At the GGA-PBEsol level, a 4-atom Cu cluster on bare Si(100), with buckled dimers (p(2×2)) (lowest form found, unreacted with the surface) (remark: the same calculation in r2SCAN+rVV10 missed its lab check; may include a change of the surface itself; an atom lies within the surface) shows an energy to detach one atom as an isolated adatom of 0.30 eV.
At the r2SCAN+rVV10 level, 5-atom Au cluster supported on α-cristobalite SiO<sub>2</sub>(101) with a single-silanol density of 4.9 nm⁻² (lowest total energy among the structures sampled, no cluster-surface reaction) (remark: this method missed its lab check; may include a change of the surface itself) shows an energy to detach one atom as an isolated adatom of 1.79 eV.
According to RPBE, bismuth cluster containing 5 atoms, supported on ruthenium(0001) (lowest total energy among the structures sampled, no cluster-surface reaction) (remark: the same calculation in r2SCAN+rVV10 missed its lab check; a larger cell may hold a lower, longer shape) has an energy to detach one atom as an isolated adatom of -0.16 eV.